First-principles data

## monoclinic hafnium tantalum zirconium silicide (HfTaZr₆Si₈) in Pm, no. 6
r²SCAN results
remark: doubtful: it includes the strain energy of another functional's geometry
energy of mixing ΔE_mix (reference states: HfZr₃Si₄ and TaZr₃Si₄, both in space group Pm): -0.605 meV per atom